{"formula": "bare cubic TaN(100), distorted", "case": "surface Ta atom (bonded to 5 N, and to C of the adsorbate; 0.7 Å below the adsorbate-free surface's top heavy atom) beside reacted hexafluorobutadiene (split into C4F2 (on N and Ta) and 4 × F (on Ta)), coverage 0.65 per nm²", "xc": "RPBE ΔSCF on r²SCAN+rVV10 geometries", "remark": "its lab check passed, but had no case like this; the thin slab distorts; the surface is metastable, as it has a lower form; the slab is probably too thin, so it may be 0.4 eV off; other products may be lower", "binding energy offset of the tantalum 4f7/2 photoemission peak from the substrate's own peak [eV]": -0.69}